DFT results

Q: What does AM05 give for NbMn2Ga (space group Fm-3m)?
A: The density of states within about 0.2 eV of the Fermi level is 0.775 states/eV per atom, the mean Fermi velocity is 2.179 10⁵ m/s, the spin polarisation near the Fermi level is -92.49 % and the largest spin moment on one atom is 1.148 μB.

Task: estimate the SCAN result for intermetallic HfZrAg (space group P4/nmm).
Answer: density of states within about 0.2 eV of the Fermi level 0.471 states/eV per atom

Experimentally, CoO (Fm-3m) has an ordered moment of 3.8 μB (NaCl type, for Co, extrapolated to 0 K).
Task: estimate the LAK result for cubic CoO (space group Fm-3m) (remark: not the ground state).
Answer: density of states within about 0.2 eV of the Fermi level 1.755 states/eV per atom, mean Fermi velocity 0.881 10⁵ m/s, spin polarisation near the Fermi level -99.99 % and largest spin moment on one atom 2.702 μB

Q: What does HSE06 give for CoAg (space group P4/nmm)?
A: The density of states within about 0.2 eV of the Fermi level is 0.391 states/eV per atom, the spin polarisation near the Fermi level is -48.05 % and the largest spin moment on one atom is 2.112 μB.

Task: estimate the LDA result for SmCoSi (space group P4/nmm).
Answer: density of states within about 0.2 eV of the Fermi level 4.205 states/eV per atom, spin polarisation near the Fermi level 83.88 % and largest spin moment on one atom 5.566 μB

Task: estimate the PBEsol result for FePtAl2 (space group P4/mmm).
Answer: density of states within about 0.2 eV of the Fermi level 0.252 states/eV per atom, mean Fermi velocity 5.107 10⁵ m/s, shear modulus (Hill average) 93.74 GPa, Young's modulus (Hill average) 243.4 GPa, elastic constant C11 268.8 GPa and elastic constant C12 177.4 GPa

Q: What does optB88-vdW give for intermetallic Au3CuIn2 (space group P3m1) (on the lattice of Au3AgIn2)?
A: The density of states within about 0.2 eV of the Fermi level is 0.341 states/eV per atom.

Task: estimate the rMS-RPBEl result for zirconium molybdenum nitride (Zr4MoN5) (space group R-3m).
Answer: density of states within about 0.2 eV of the Fermi level 0.451 states/eV per atom